Calculated properties

formula & symmetry & case & functional & remark & result \\
\hline
Ta3GeN & Cmcm & Bi replacing Ge (BiGe), 1 out of 6 & HISS & - & electronic DOS in a window of about ±0.4 eV centered on the Fermi energy 0.298 states/eV per atom \\
Cs3ClBr2 & P-3m1 & (10-10) face, 8.7 Å thick film & r2SCAN meta-GGA & - & surface energy σ 0.27 J/m^2 \\
AlB2-type VB2 & P6/mmm & Ni substituting for V, 1 in 8 & DFT (PBEsol) & - & electronic DOS in a window of about ±0.4 eV centered on the Fermi energy 0.395 states/eV per atom \\
HgGa2Te2Se2 & P1 & - & HSE06 hybrid DFT & - & atomic volume 29.6 A^3/atom \\
Heusler TiCo2Al & - & Hf replacing Co (HfCo), 1 out of 16 & DFT-LDA & doubtful: it includes the strain energy of another functional's geometry & ΔE_sub 3.20 eV \\
Mg2MnNi3 & P6_3/mmc & - & DFT (PBEsol) & - & cell parameter a 4.871 angstrom; unit-cell parameter c 7.670 angstrom; theoretical density 5.893 g/cm3; nearest-neighbor distance averaged over all atoms 2.509 angstrom; closest atom–atom distance 2.364 angstrom \\
Ti2RhN & R-3m & - & r2SCAN meta-GGA & - & ΔHf -1.30 eV/atom \\
Ga4AlP4Sb & Cm & - & DFT (PBEsol) & - & calculated band gap 0.00 eV \\